SevenNet-l3i5 (machine-learned potential) run on ordered Sn0.5Ge0.4Si0.1 (R3m) finished: ΔH_f = 0.09 eV per atom
DFT-PBE run on CdMgS3Zn (P3m1) (remark: doubtful: it includes the strain energy of another functional's geometry) finished: ΔH_f = -0.80 eV per atom
DFT (LDA) run on vanadium monoboride (Fm-3m) finished: ΔH_f = -0.47 eV per atom [observed: VB (Cmcm): formation enthalpy = -138.49 kJ/mol (298 K)]
PET-OMat-S (machine-learned potential) run on AuCu5Sn6 (C2/m) finished: ΔH_f = -0.05 eV per atom
DFT-PBE run on Ge2HfO6Zr (P4/mmm) finished: ΔH_f = -2.12 eV per atom
DFT-PBE run on RhIn3 (P42/mnm) (remark: doubtful: it includes the strain energy of another functional's geometry) finished: ΔH_f = -0.25 eV per atom
PBE+D3(BJ) run on SnTiSe4 (P-3m1) finished: ΔH_f = -0.70 eV per atom
DFT-PBE run on MnNdSn (P63mc) finished: ΔH_f = -0.32 eV per atom